Computed values

[HSE03] K5LiSbAs (R3m): volume = 35.6 A^3/atom
[MACE-MPA-0 (machine-learned potential)] intermetallic TiVCrMn (F-43m, No. 216): volume = 12.9 A^3/atom
[MACE-MPA-0 (machine-learned potential)] zirconium gallium nitride (Zr₁₀Ga₆N) (P-31m, No. 162): volume = 18.8 A^3/atom
[PET-OMat-S (machine-learned potential)] intermetallic Ca₃Pd₄Bi₂ (C2/m, No. 12): volume = 24.3 A^3/atom
[MACE-MPA-0 (machine-learned potential)] intermetallic FeCoPtNi (R3m, No. 160): volume = 12.8 A^3/atom
[MACE-MPA-0 (machine-learned potential)] intermetallic Pd₄Au₃ (Immm, No. 71): volume = 16.6 A^3/atom
[DFT-r2SCAN] CrMoCN (P3m1, No. 156): volume = 9.2 A^3/atom
[PET-OMAD-S (machine-learned potential)] Y₅Sc₃As₂P₆ (R-3m, No. 166): volume = 21.0 A^3/atom
[MACE-MPA-0 (machine-learned potential)] intermetallic Ta₁₂FeOsRu₂ (Cm, No. 8): volume = 16.8 A^3/atom
[MACE-MPA-0 (machine-learned potential)] Ga₂AlAsTe₃ (Cm, No. 8): volume = 29.7 A^3/atom
[AM05] Ti3MoZn2 (Cmmm): volume = 15.1 A^3/atom
[SevenNet-l3i5 (machine-learned potential)] yttrium gallium fluoride (YGaF₆) (Fm-3m, No. 225): volume = 17.3 A^3/atom
[DFT-HSE06] tin zinc mercury sulfide (SnZn₂HgS₄) (P-42m, No. 111): volume = 24.5 A^3/atom
[DFT-PBEsol] RbKSrCr₂O₈ (R3m, No. 160): volume = 15.3 A^3/atom
[MACE-MPA-0 (machine-learned potential)] Hf4Ti2Si3Ge (Cm): volume = 17.6 A^3/atom
[DFT-PBEsol] intermetallic CaLaIrZn (C2, No. 5): volume = 23.7 A^3/atom
[DFT-PBEsol] Co3Pt5 (P4/mmm): volume = 13.5 A^3/atom
[MS0] Al₂S₂Te (I4₁md, No. 109): volume = 26.1 A^3/atom
[DFT-r2SCAN] intermetallic TaNbNi₆ (Cmmm, No. 65): volume = 12.0 A^3/atom
[DFT-r2SCAN] intermetallic Sc₈MgZn₃Ga₄ (Pm-3m, No. 221): volume = 18.9 A^3/atom
[SevenNet-0 (machine-learned potential)] Al₄Sb₃P (Imma, No. 74): volume = 28.6 A^3/atom
[MACE-MPA-0+D3(BJ) (machine-learned potential)] hafnium tin sulfide (HfSn₂S₆) (C2/m, No. 12): volume = 22.0 A^3/atom
[DFT-r2SCAN] Y₂NBi (P4/nmm, No. 129): volume = 23.4 A^3/atom
[SevenNet-l3i5 (machine-learned potential)] intermetallic Ce₂In (P6₃/mmc, No. 194): volume = 29.4 A^3/atom